First-principles data

| compound | space group | case | functional | remark | result |
|---|---|---|---|---|---|
| substrate-free film of 8 cation planes cut parallel to (100) from a halite-type MgO crystal (Fm-3m) | - | 2×2 surface unit cell, area 35 Å², H₂O adsorbed on both sides, 2 on each | r2SCAN on r2SCAN+rVV10 geometries | the same calculation in r2SCAN+rVV10 missed its lab check | surface energy γ (mean of both faces, relative to the crystal and free H2O at 0 K) 0.45 J/m^2; mean H₂O uptake energy per molecule, relative to the adsorbate-free film (negative if downhill) -0.707 eV |
| GaN (gallium(III) nitride) | - | In-on-Ga substitution | DD-RSH-CAM | - | sole stable charge state 0.00 e |
| SnPd₅Si | P4/mmm | after r2SCAN structural relaxation | r2SCAN with spin–orbit coupling | - | Fermi velocity averaged over the Fermi surface 7.38 ×10⁵ m/s |
| monoclinic P21/c Hf₀.₅Zr₀.₅O₂ with 18.8% cation-site Fe doping and 4.69% of O sites vacant for charge compensation | - | unstressed, disorder represented by a single Hf₁₃Zr₁₃Fe₆O₆₁ quasirandom cell | HSE06 on r2SCAN+rVV10 geometries | not checked against measurements; an electronic state is unsure | total energy difference with respect to the polar Pca2_1 polymorph -85.8 meV per formula unit |
| SnO2 (P42/mnm) with W on 3.12% of the Sn sites (8.6×10²⁰ cm⁻³) | - | periodic array of neutral dopants, at the undoped r2SCAN lattice, no spin-orbit coupling | TASK on r2SCAN geometries | not checked against measurements; dopant states pin the Fermi level, so the carrier count is an estimate | root-mean-square matrix element for electron scattering by dopants, multiplied by the cell volume, at wavevector transfer 0.66 Å⁻¹ and 1.28 eV from the band edge 83 eV Å³ |
| *AlBr₂ → *AlBr + *Br on Al₃Ta(110) (Al-terminated) | - | - | RPBE//rev-vdW-DF2 | this method puts whole depositions too far uphill; the surface itself rearranges | reaction energy with each species adsorbed separately 0.45 eV |
| densified vitreous SiO₂ | - | one CO2 molecule, one amorphous cell, at its Si9O9 ring bottleneck, nearest atom 1.95 Å from the center in the gas-free matrix, minimum penetrant–matrix distance C–O 2.35 Å | PBE0-D3(BJ) on r2SCAN+rVV10 geometries | not checked against measurements; the glass is a bond-switching model | gas permeation barrier, taken as the maximum insertion energy along the easiest path through the glass with respect to the free gas 1.43 eV; migration energy E_m (deepest site to the peak of the lowest-barrier path across the glass) 1.59 eV |
| *CH₃CCH₃ → *CH₃CCH₂ + *H on Al₃Ti(110) (Al-terminated) | - | - | optB88-vdW//rev-vdW-DF2 | the same calculation in rev-vdW-DF2 missed its lab check | reaction barrier measured from the adsorbed reactant 1.29 eV |
| Zn₁₂Pt₇ | Pbam | - | r2SCAN+rVV10//rev-vdW-DF2 | not checked against measurements | free energy of formation at 200 °C from harmonic phonons -0.519 eV/atom; free energy of formation at 300 °C from harmonic phonons -0.516 eV/atom; free energy of formation at 400 °C from harmonic phonons -0.513 eV/atom |
| indium gallium oxide (amorphous, 1 In per 5 Ga) | - | Ga atom (neighbours O at 1.89, 1.92, 2.01 and 2.08 Å; H at 1.53 Å; nearest metal Ga at 2.77 Å; 1.53 Å from the defect) at an O vacancy holding two H (charge 0; as two H on metals; the missing O was bonded to 3 Ga; nearest metals Ga at 2.0 Å, Ga at 2.0 Å, Ga at 2.5 Å, Ga at 3.2 Å and Ga at 3.6 Å) | r2SCAN ΔSCF | not checked against measurements; a learned potential made the glass | Ga 2p core-level binding energy shift relative to the Ga average in the defect-free film -0.63 eV |
| monoclinic hafnia | - | Ti-on-Hf substitution | HSE06 | this charge state isn't settled | closest titanium–oxygen distance, charge state -2 2.13 Å; distance of the Ti atom from the lattice site, charge -2 0.06 Å |
| isolated neutral Al–W diatomic system | - | spin-polarized (unrestricted), lowest state found | scalar-relativistic r2SCAN | - | number of unpaired electrons (n_α − n_β) at r = 1.3 Å 3; number of unpaired electrons (n_α − n_β) at r = 1.4 Å 3; number of unpaired electrons (n_α − n_β) at r = 1.5 Å 3; number of unpaired electrons (n_α − n_β) at r = 1.6 Å 3; number of unpaired electrons (n_α − n_β) at r = 1.8 Å 3; number of unpaired electrons (n_α − n_β) at r = 2 Å 5 |
| sphalerite-type GaN with Gd occupying 50% of the cation sublattice | - | unstressed, disorder represented by a single Ga₂₄Gd₂₄N₄₈ quasirandom cell | PBEsol | not checked against measurements | unit-cell dimension a 4.888 Å |
| (2×1) Si(100) with H on every dimer atom, one each | - | etch step (*Si)2(*SiH)GeF + HF(g) → (*Si)(*SiH)GeF2 + *SiH (HF breaking the Ge-Si back bond; Ge in place of the reacting Si atom), 1.18 nm^2 surface supercell | HSE06-D3(BJ)//r2SCAN+rVV10 | r2SCAN+rVV10 missed its lab check on barriers | reaction barrier with respect to the adsorbed reactant 2.01 eV; saddle-point energy relative to the separated reactants 1.53 eV; reverse barrier 1.36 eV |
| amorphous InGaZnO₄ | - | O atom (bonded to 2 In and 1 Ga; 3.07 Å from the defect) at an O vacancy holding one H (charge -1; as H on metal; the missing O was bonded to 2 In and 1 Zn; nearest metals In at 1.9 Å, Zn at 2.2 Å, In at 2.2 Å, Ga at 3.3 Å and Ga at 3.6 Å) | HSE06 on r2SCAN geometries | such values missed their lab check; a learned potential made the glass; it may ionize in a larger cell; metals trap two of the electrons, and in HSE06 such forms are almost never as stable as charge +1; includes a lasting rearrangement of the glass | ¹⁷O quadrupole coupling constant (C_Q) 5.33 MHz |
| surface reaction CHCHCHC_ads → CHCHC_ads + CH_ads over Ru(0001) | - | - | optB88-vdW//rev-vdW-DF2 | the same calculation in rev-vdW-DF2 missed its lab check | reaction barrier measured from the adsorbed reactant 0.85 eV |